MS1 run on hydrogen bromide phase III, under an applied pressure of 0.5 GPa finished: theoretical band gap = 5.6 eV
M06 run on BrH2La (R-3m) finished: theoretical band gap = 4.2 eV